Calculated properties

- electron-impact dissociative attachment of C2HCl3 gas forming CCl2CH and Cl⁻, parent molecule: trichloroethylene: CCSD(T)//ωB97X-D3(BJ) (remark: not checked against measurements) thermochemical threshold energy at 0 K 0.48 eV
- dissociation of MoN(CO)3* into MoN(CO)2* and CO* on Mo/N-terminated β-Mo2N(001): RPBE//rev-vdW-DF2 (remark: this method puts whole depositions too far uphill) reaction energy (each species adsorbed separately) -0.36 eV
- amorphous oxide of In and Ga in the atomic ratio 1:5, O atom (bonded to 2 In and 1 Ga; 3.16 Å from the defect) at an O vacancy (charge +2; the missing O was bonded to 2 In and 2 Ga; nearest metals Ga at 2.0 Å, In at 2.4 Å, In at 3.0 Å, Ga at 3.1 Å and In at 3.3 Å): HSE06 on r2SCAN geometries (remark: such values missed their lab check; a learned potential made the glass; includes a lasting rearrangement of the glass) quadrupole coupling C_Q of ¹⁷O 4.99 MHz
- bare copper (110) facet, etch step Cl2(g) → 2 Cl (each on 2 Cu) (Cl2 breaking its Cl-Cl bond), simulation cell with a 1.08 nm² cross-section parallel to the surface: r2SCAN+rVV10 (remark: not checked against measurements; no saddle was found) activation barrier (from the start of the path) 0.00 eV
- amorphous oxide of In and Zn in the atomic ratio 1:3, O atom (bonded to 4 Zn; 3.94 Å from the defect) at interstitial H (charge +1; as a hydroxyl; nearest metals Zn at 2.4 Å, Zn at 2.5 Å, Zn at 2.5 Å, Zn at 2.5 Å and In at 2.6 Å): DFT (r2SCAN) (remark: not checked against measurements; a learned potential made the glass; without the cell's charged background, about 0.2 eV higher per unit of positive charge; with the core hole its sign may differ) initial-state O 1s binding-energy shift (relative to its element's mean in the defect-free film) 0.50 eV, initial-state O 1s binding-energy shift (relative to the same atom without the defect) 0.08 eV
- gas-phase reaction Ru(PF3)5 → Ru(PF3)4 + PF3: CCSD(T)//PBE0-D3(BJ) bond dissociation enthalpy at 298 K 179.6 kJ/mol
- gas-phase electron-impact dissociative ionization OsO2Cl + e⁻ → O⁺ + OsOCl + 2e⁻: PBE0-D3(BJ)//ωB97X-D3(BJ) (remark: not checked against measurements; includes a large, rough spin-orbit shift) thermochemical threshold energy at 0 K 19.72 eV
- TiO2:Al,H (rutile, 2 Al_Ti + 2 H_i in 8 f.u.), stress-free P1 phase, most stable arrangement tested, ideal rutile frame with a ≤ b, single-domain state at fixed strain and 0 K: DFT-PBEsol (remark: the same calculation in r2SCAN+rVV10 missed its lab check; undoped rutile TiO2 comes out much too soft) lowest principal static permittivity 42.0, middle principal static permittivity 53.1, highest principal static permittivity 85.4